Simulation summary

compound & system & method & remark & energy relative to AbC AcB stacking at -2 V/nm [meV per unit cell] & energy relative to AbC AcB stacking at -1 V/nm [meV per unit cell] & energy relative to AbC AcB stacking at -0.4 V/nm [meV per unit cell] & energy relative to AbC AcB stacking at 0 V/nm [meV per unit cell] & energy relative to AbC AcB stacking at 0.4 V/nm [meV per unit cell] & energy relative to AbC AcB stacking at 1 V/nm [meV per unit cell] \\
\hline
antiparallel SnSe2 bilayer at the midpoint of the sliding path from AbC AcB to AbC BaC & sites lettered from the bottom, anions in capitals, in an applied vertical field D/ε0, positive upward, atoms held fixed & DFT (LDA) & not checked against measurements & 31.29 & 31.63 & 31.81 & 31.92 & 32.02 & 32.16 \\
antiparallel HfS2 bilayer at the midpoint of the sliding path from AbC AcB to AbC BaC & sites lettered from the bottom, anions in capitals, in an applied vertical field D/ε0, positive upward, atoms held fixed & DFT (LDA) & not checked against measurements & 9.59 & 10.08 & 10.35 & 10.53 & 10.69 & 10.93 \\